DFT results

r2SCAN+DMFT at 600 K with no U on the anions and a fixed double counting, paramagnetic, from the conductivity under 0.5 eV gives Al2Fe2SiTe2 (C2/m) a ħω_p (DMFT, σ(ω) integrated from 0 to 0.5 eV) of 2.73 eV.

r²SCAN gives Ga24La6Sb29 (P-3m1) a shear modulus G of 30 GPa and an elastic modulus (E) of 76 GPa.

r²SCAN predicts that the (11-20) surface of AlAsBeTe (R3m) has a surface formation energy of 0.66 J m⁻².

r2SCAN+rVV10 predicts that CaLi16Na6P8 (Fm-3m) has a V/N of 15.3 Å³/atom.

r2SCAN+U predicts that perovskite GdO3Ti has a bulk modulus B of 188 GPa.

r2SCAN, at 300 K with vibrations predicts that Si2C5 (Pna21) has a r2SCAN volume at 300 K including vibrational effects of 12.46 Å³/atom.

r2SCAN0 predicts that lutetium trichloride (R-3c) has a calculated direct band gap of 7.53 eV, a crystal density of 4.34 g/cm^3 and an energy above the convex hull of competing phases of 25 meV/atom. Measurements on LuCl3 (C2/m) find a density of 3.98 g/cm³.

Meep, on r2SCAN gives AsHf2N2 (R-3m) a wire-grid PER at 193 nm of 21.2 dB and a wire-grid polarizer transmittance at 193 nm of 29 %.

HSE gives Ag2AsCuS4 (Pc) a ΔHf of -0.21 eV atom⁻¹.

r2SCAN+rVV10 gives the (201) surface of pyrite-type MgTe2 (Pa-3) a surface formation energy of 0.56 J m⁻².

GGA-PBEsol predicts that LiPt5Cu2Zn2H2 (P4/mmm) has a ΔHf of -0.29 eV atom⁻¹.

r2SCAN+U predicts that Ni3O8Rb2Sb (P-1) has a crystal density of 4.96 g/cm^3 and an energy above the convex hull of competing phases of 24 meV/atom.